Calculated properties

- Zn replacing Hf near the interface of an amorphous HfO2 layer on amorphous InGaZn4O7, site in the amorphous HfO2 film, 1.1 Å off interface 2, CN = 6 (O): HISS (remark: one site in one model; a metastable level in HSE06; not converged with the cell's size; the same calculation in HSE06 missed its lab check) -1/-2 CTL referenced to the VBM of amorphous InGaZn4O7 1.64 eV